{"compound": "(110) surface of molybdenum with a 2×1 superstructure of oxygen in threefold hollows at half-monolayer coverage", "system": "surface Mo atom (bonded to O and 10 Mo, and to O and Ru of the adsorbate; 1.1 Å below the adsorbate-free surface's top heavy atom) beside reacted RuO4 (split into O3Ru (on Mo) and O (on Mo)), adsorbed at an areal density of 0.89/nm²", "method": "r2SCAN+rVV10", "remark": "other products may be lower", "Mo–O bond length [Å]": 2.05, "minimum bond distance r_min(Mo–Mo) [Å]": 2.61, "d_max(Mo–Mo) [Å]": 3.21, "r(Mo_surf–O_ads) [Å]": 2.05, "r(Mo_surf–Ru_ads) [Å]": 2.73}